TiRu<sub>2</sub>RhAl<sub>2</sub> (space group Cmmm, No. 65), +2.4% uniaxial strain along [010], other dimensions held by AM05 => theoretical band-gap energy 0.0 eV
RhPCl2 (space group P3m1) by M08-HX => theoretical band-gap energy 5.6 eV
Mg4TeO7 (space group R3) by SCAN => theoretical band-gap energy 2.6 eV
Ti2NbV3N6 (space group R3) by HSE06 hybrid DFT (remark: doubtful: it includes the strain energy of another functional's geometry) => formation enthalpy -1.2 eV atom⁻¹
TiRh (space group P2/m, No. 10) by HSE06 hybrid DFT => theoretical band-gap energy 0.0 eV; vs measured: TiRh (phase not stated): band gap = 0 eV (a metal, no gap)
ordered Ta<sub>0.75</sub>Nb<sub>0.25</sub>As<sub>0.5</sub>P<sub>0.5</sub> (space group Cm, No. 8) by r2SCAN meta-GGA => mean Nb–neighbor distance (6 nearest neighbors) 2.580 Å, mean Ta–neighbor distance (6 nearest neighbors) 2.576 Å
TiPdIn (space group Cmcm, No. 63) by DFT (PBEsol) (remark: doubtful: two programs disagree under PBEsol) => near-Fermi-level density of states (DOS, window half-width ≈ 0.2 eV) 0.804 states/eV per atom, highest spin magnetic moment among all atomic sites 0.358 μB
Cs<sub>2</sub>Ag<sub>2</sub>HfSe<sub>2</sub>S<sub>2</sub> (space group C2, No. 5) by MACE-MPA-0 (machine-learned potential) => K<sub>0</sub> 22 GPa
CsCl-type TiCo, +2% biaxial strain in the (110) plane by r2SCAN meta-GGA => mean atomic volume 14 Å³ per atom
Ru2Al3 (space group I4/mmm), +1% uniaxial strain along [100] by r²SCAN-L => near-Fermi-level density of states (DOS, window half-width ≈ 0.2 eV) 0.265 states/eV per atom, elastic strain energy 1.101 meV/atom, uniaxial stress (tension positive) 2.450 GPa
YScAuAg (space group P4mm) by HSE06 hybrid DFT (remark: doubtful: it includes the strain energy of another functional's geometry) => formation enthalpy -0.6 eV atom⁻¹
In<sub>2</sub>Ga<sub>3</sub>AlN<sub>6</sub> (space group P3m1, No. 156) by DFT (PBEsol) => polycrystalline shear wave velocity 3.680 km s⁻¹, elastic Debye temperature θ<sub>D</sub> 526.1 K
ordered Cs<sub>0.5</sub>K<sub>0.5</sub>SbO<sub>2</sub> (space group C2, No. 5) by SevenNet-l3i5+D3(BJ) (machine-learned potential) (remark: doubtful: it relaxed to a cell whose proportions differ from the given one's by over 8%) => mean atomic volume 22 Å³ per atom
ZnGaAsS (space group R3m, No. 160), +2.25% biaxial strain in the (0001) plane by PBEsol on HSE06 bands+SOC => orientation-averaged electron mobility at 300 K 1318 cm² V⁻¹ s⁻¹, average electron mobility in the strained plane at 300 K 1386 cm² V⁻¹ s⁻¹, 300 K electron mobility, perpendicular to the plane of strain 1180 cm² V⁻¹ s⁻¹, directionally averaged hole mobility at 300 K 238.5 cm² V⁻¹ s⁻¹, average hole mobility in the strained plane at 300 K 331.4 cm² V⁻¹ s⁻¹, 300 K hole mobility in the direction normal to the strained plane 52.60 cm² V⁻¹ s⁻¹
LaTiTaO<sub>6</sub> (space group P-31c, No. 163), +1% biaxial strain in the (0001) plane by DFT (PBEsol) => mean electronic dielectric constant ε<sub>∞</sub> 5.011, n<sub>∞</sub> (orientational average) 2.239, double refraction (n<sub>e</sub> − n<sub>o</sub>) -0.251
IrPS (space group P213), +1.2% uniaxial strain along [001] by r2SCAN meta-GGA => mean atomic volume 15 Å³ per atom
D022 NbAl<sub>3</sub> by HSE06 hybrid DFT => theoretical band-gap energy 0.0 eV; vs measured: NbAl3 (phase not stated): band gap = 0 eV (metallic, no gap)
Cd<sub>2</sub>C<sub>3</sub> (space group C2/m, No. 12), on the lattice of Mg2C3 by r²SCAN+SOC (remark: doubtful: the gap is so narrow that the bands may be crossed or inverted) => theoretical band-gap energy 0.0 eV
ZnSiO<sub>3</sub> (space group R3c, No. 161) by MACE-MPA-0+D3(BJ) (machine-learned potential) (remark: without LO-TO splitting) => highest-frequency Γ mode without LO–TO splitting 821 cm^-1
LuZnPO (space group R-3m) by MACE-MPA-0 (machine-learned potential) => K<sub>0</sub> 110 GPa
SnGe3 (space group P-4m2), +0.5% biaxial strain in the (001) plane by DFT (PBEsol) => mean atomic volume 26 Å³ per atom
ordered CdS<sub>0.25</sub>Se<sub>0.5</sub>Te<sub>0.25</sub> (space group I-42m, No. 121) by Stillinger-Weber (force field) => mean atomic volume 28 Å³ per atom
MgCu<sub>2</sub>Zn<sub>2</sub>O<sub>5</sub> (space group R3m, No. 160) by r2SCAN meta-GGA => ρ 5.200 g/cm^3, average nearest-neighbor distance 1.943 Å, unit cell dimension a 3.201 Å, cell parameter along the c axis 39.10 Å, avg. NN distance at the Cu site (4 neighbors) 1.959 Å
La<sub>4</sub>Ag<sub>3</sub>Zn (space group P4/mmm, No. 123), at 8 GPa by WC => theoretical band-gap energy 0.0 eV
antiperovskite Mn3PtN (space group Pm-3m) by BEEF-vdW (remark: not the ground state) => lowest ω<sub>opt</sub>(Γ) (< 0 if imaginary) 131.4 cm^-1
K2MnCl4Br2 (space group I4/mmm) by DFT (PBEsol) (remark: without LO-TO splitting) => highest-frequency Γ mode without LO–TO splitting 347 cm^-1
Li<sub>2</sub>Bi<sub>2</sub>O<sub>2</sub>SSe (space group P4mm, No. 99) by DFT-LDA => reciprocal of the direction-averaged inverse hole effective mass 0.758 m_e
Bi2Te3-type In<sub>2</sub>Te<sub>3</sub> (space group R-3m, No. 166), +2.4% uniaxial strain along [0001] by r²SCAN+D3(BJ) => near-Fermi-level density of states (DOS, window half-width ≈ 0.2 eV) 0.274 states/eV per atom, elastic strain energy 1.315 meV/atom, uniaxial stress (tension positive) 0.546 GPa
Ga<sub>7</sub>P<sub>4</sub>N<sub>3</sub> (space group R3m, No. 160) by DFT-LDA (remark: doubtful: it includes the strain energy of another functional's geometry) => formation enthalpy -0.3 eV atom⁻¹
ordered SnCd<sub>2</sub>Se<sub>0.5</sub>Te<sub>2.5</sub> (space group P3m1, No. 156), on the lattice of Sn2Ge4SeTe5 by DFT (PBEsol) (remark: doubtful) => near-Fermi-level density of states (DOS, window half-width ≈ 0.4 eV) 0.265 states/eV per atom
AgPd<sub>2</sub>Sn (space group P4mm, No. 99) by r2SCAN meta-GGA => theoretical band-gap energy 0.0 eV
NbWSe2Te2 (space group P3m1) by rev-vdW-DF2 => lowest ω<sub>opt</sub>(Γ) (< 0 if imaginary) 17.92 cm^-1